First-principles data

monoclinic silver palladium mercury chloride (Ag₂PdHg₂Cl₈) in C2/m was studied in rMS-RPBEl (remark: doubtful: it includes the strain energy of another functional's geometry), where its formation energy from the elements equals -0.37 eV/atom.

Within HSE06, tetragonal MnFe₄Co₂Pd intermetallic in I4/mmm (remark: doubtful: it includes the strain energy of another functional's geometry) is found to have a formation energy from the elements of -0.11 eV/atom.

Within OFR2, hexagonal iron copper germanide (Fe₂Cu₃Ge) in P6₃/mmc is found to have a formation energy from the elements of 0.18 eV/atom.

trigonal ZrMo₃S₆Te₂ in P3m1 was studied in r2SCAN+D3(BJ), where its formation energy from the elements equals -0.94 eV/atom.

rhombohedral nickel telluride (Ni₂Te₃) in R3̄ was studied in r²SCAN, where its formation energy from the elements equals -0.21 eV/atom.

Ti2VS4Te2 in P3m1 was studied in r2SCAN+D3(BJ), where its formation energy from the elements equals -1.04 eV/atom.

cubic FeCo₄Pt intermetallic in F4̄3m was studied in HSE06, where its formation energy from the elements equals -0.22 eV/atom.

tetragonal Ni₅In₂Pb intermetallic in I4/mmm was studied in RPA@r2SCAN, where its formation energy from the elements equals 0.06 eV/atom.

Within r²SCAN, trigonal Cd₃ZnSeTe₃ in P3m1 is found to have a formation energy from the elements of -0.59 eV/atom.

Within HSE06, monoclinic Mg₃LuSc₂N₃O₃ in C2/m is found to have a formation energy from the elements of -2.31 eV/atom.

monoclinic Ni₂Co₃Pd₂ intermetallic in C2/m was studied in r²SCAN (remark: doubtful: it includes the strain energy of another functional's geometry), where its formation energy from the elements equals 0.04 eV/atom.

Within PET-OMat-S (machine-learned potential), Y2Mn2Ga2Ge in C2/m is found to have a formation energy from the elements of -0.37 eV/atom.

rhombohedral SrAg₃ intermetallic in R3̄m was studied in PET-OMat-S (machine-learned potential), where its formation energy from the elements equals -0.21 eV/atom.

Within r²SCAN, orthorhombic CdZn₂STe₂ in C222 is found to have a formation energy from the elements of -0.47 eV/atom.

Within vdW-DF2, Mn4FeNi3 in Pmmm (remark: doubtful: it includes the strain energy of another functional's geometry) is found to have a formation energy from the elements of 0.09 eV/atom.

Within PBEsol, MgZn3Se3Te in P3m1 is found to have a formation energy from the elements of -0.71 eV/atom.